Calculated properties

Cs2AuCuTe2 (C2/m, no. 12) was studied in r2SCAN, where its electron effective mass equals 0.35 electron masses.

K2ZrTiO6 (P2/m) (2 + 2 superlattice) was studied in HSE06, where its mean distance from Zr to its 6 nearest neighbours equals 2.102 Å and its mean distance from Ti to its 6 nearest neighbours equals 2.002 Å.